Formula & Space group & Functional & Remark & Result \\
\hline
AgCrGeS$_{3}$ & Cmcm & r2SCAN meta-GGA & - & calculated band gap 0.89 eV \\
BaSr$_{4}$In$_{5}$ & P4/mmm & r2SCAN meta-GGA & metallic, and in good metals electrons carry most of the heat & B/G 1.28; longitudinal elastic wave velocity (v$_{l}$) 3.23 km s⁻¹; shear wave velocity 2.00 km s⁻¹; average elastic wave velocity v$_{m}$ 2.21 km s⁻¹; characteristic Debye temperature Θ 201 K; theoretical minimum κ$_{L}$ 0.38 W/mK \\
Ti$_{4}$Ru$_{3}$Zn & Pmmm & r2SCAN meta-GGA & - & V$_{zz}$ at the Zn nucleus -0.76 ×10²¹ V/m²; zinc electric field gradient (EFG) asymmetry parameter 0.05; unsigned quadrupole coupling constant (QCC) of Zn 2.23 MHz; max. NQR freq. (Zn) 0.670 MHz \\
Au2PrSi2 & I4/mmm & r2SCAN meta-GGA & - & interband imaginary permittivity ε″ at 3 eV 18; interband imaginary permittivity ε″ at 5 eV 6.6 \\
KLiS & P6$_{3}$/mmc & r2SCAN meta-GGA & - & m$_{e}$* 0.38 m0 \\
RhZnSn4 & I4/mcm & r2SCAN meta-GGA & - & density of states at the Fermi level 0.52 per eV per atom \\
Li$_{4}$BaCu$_{3}$F$_{12}$ & Im$\bar{3}$ & r²SCAN+U & - & spin splitting between the valence band edges 0.27 eV; energy separation between the spin-up and spin-down conduction band minima 2.88 eV \\
Ag2Au8Al3 & Cmmm & r2SCAN meta-GGA & - & perceptual lightness L* 88; a* 2; b* 5; CIE 1976 a,b chroma 6 \\
TiAg$_{9}$ & C2/m & r2SCAN meta-GGA & - & average net Bader charge per Ti atom 1.36 e; average net Bader charge per Ag atom -0.15 e \\
C$_{15}$H$_{13}$ClN$_{2}$O$_{2}$ & Cc & r²SCAN+rVV10 & - & cell volume per atom 9.8 A^3/atom \\
Ba$_{2}$SrCa$_{3}$Te$_{6}$ & C2/m & r²SCAN+rVV10 & - & B$_{0}$ 37 GPa \\
CrP2 & C2/m & r2SCAN meta-GGA & - & volume-normalised absorption cross-section of a small spherical particle in water over 400–700 nm 5.2 μm²/μm³; volume-normalised absorption cross-section of a small spherical particle in water over 700–1350 nm 2.4 μm²/μm³ \\
Cu3CdTi4O12 & Im-3 & r²SCAN shifted to the HSE06 gap & - & static refractive index n(0) 2.39; clamped-ion dielectric permittivity ε(∞) 5.70; refractive index at a wavelength of 589 nm 2.49; Abbe no. 17; direct absorption onset at α = 1 μm⁻¹ 3.54 eV; calculated absorption threshold measured from the band-gap energy 0.32 eV \\
SrYPt2Ga2 & P-3m1 & r2SCAN meta-GGA & - & volume-normalised absorption cross-section of a small spherical particle in water over 400–700 nm 29 μm²/μm³; volume-normalised absorption cross-section of a small spherical particle in water over 700–1350 nm 4.9 μm²/μm³ \\
C$_{13}$H$_{22}$SSi$_{2}$ & P$\bar{1}$ & r²SCAN+rVV10 & - & VBM-referenced center of mass of the occupied S 3p partial DOS -3.31 eV \\
WSb2O6 & Aea2 & r²SCAN shifted to the HSE06 gap & - & calculated absorption threshold measured from the band-gap energy 0.68 eV; direct absorption onset at α = 10 μm⁻¹ 3.56 eV; absorption coefficient at 589 nm from direct transitions 0.00 per μm; ideal solar cell efficiency for a 0.5 μm thick absorber with direct absorption only 3.5 % \\